Simulation summary

- Ti3Au in No. 123: WC density of states within about 0.2 eV of the Fermi energy 1.037 states/eV per atom, average Fermi velocity 2.004 10⁵ m/s